Li8CdGa2 (space group R-3m) by DFT-r2SCAN => electric field gradient (EFG) Vzz at gallium nuclei -1.49 ×10²¹ V/m², electric field gradient asymmetry η at the gallium nucleus 0.00, magnitude of CQ(Ga) 6.18 MHz, highest ν_NQR(Ga) 3.09 MHz
MgAgZn2 (space group Pmmn) by DFT-r2SCAN => electric field gradient (EFG) Vzz at zinc nuclei 0.88 ×10²¹ V/m², electric field gradient asymmetry η at the zinc nucleus 0.38, magnitude of CQ(Zn) 2.59 MHz, highest ν_NQR(Zn) 0.757 MHz
FeRh2Ir (space group I-4m2) by DFT-r2SCAN => electric field gradient (EFG) Vzz at iron nuclei -1.67 ×10²¹ V/m², electric field gradient asymmetry η at the iron nucleus 0.03
Ba2Au3ZnGe4 (space group P-4m2) by DFT-r2SCAN => electric field gradient (EFG) Vzz at barium nuclei 4.27 ×10²¹ V/m², electric field gradient asymmetry η at the barium nucleus 0.50, magnitude of CQ(Ba) 24.4 MHz, highest ν_NQR(Ba) 12.7 MHz, electric field gradient (EFG) Vzz at zinc nuclei -2.39 ×10²¹ V/m², electric field gradient asymmetry η at the zinc nucleus 0.00
SmPdAs (space group P63mc) by DFT-r2SCAN => electric field gradient (EFG) Vzz at arsenic nuclei -5.49 ×10²¹ V/m², electric field gradient asymmetry η at the arsenic nucleus 0.00, magnitude of CQ(As) 41.3 MHz, highest ν_NQR(As) 20.6 MHz
CaAg2SiSe4 (space group I222) by r2SCAN+rVV10 => electric field gradient (EFG) Vzz at silicon nuclei 0.53 ×10²¹ V/m², electric field gradient asymmetry η at the silicon nucleus 0.20, electric field gradient (EFG) Vzz at selenium nuclei 22.8 ×10²¹ V/m², electric field gradient asymmetry η at the selenium nucleus 0.59
cobaltaustinite (CaCo(AsO4)(OH)) by r2SCAN+U => electric field gradient (EFG) Vzz at calcium nuclei -3.30 ×10²¹ V/m², electric field gradient asymmetry η at the calcium nucleus 0.25, magnitude of CQ(Ca) 3.26 MHz, highest ν_NQR(Ca) 0.693 MHz, electric field gradient (EFG) Vzz at cobalt nuclei 9.78 ×10²¹ V/m², electric field gradient asymmetry η at the cobalt nucleus 0.49
U3Si (space group I4/mcm) by DFT-r2SCAN => electric field gradient (EFG) Vzz at silicon nuclei -0.14 ×10²¹ V/m², electric field gradient asymmetry η at the silicon nucleus 0.00